First-principles data

* gallium arsenide, antisite Ga on the As sublattice next to an interstitial H atom, charge 0, spin 1/2, about Cs symmetry, nucleus: As with 4 Ga at 2.44 to 2.46 Å, 4.11 Å from the atom with the most spin, mean of 2 alike: r2SCAN on HSE06 geometries (remark: the isotropic part lacks core polarization; in a test radical the isotropic part was over 25% off the all-electron value) isotropic ⁷⁵As hyperfine coupling a 30.9 MHz, axial ⁷⁵As hyperfine coupling b (A∥ = a + 2b) 14.9 MHz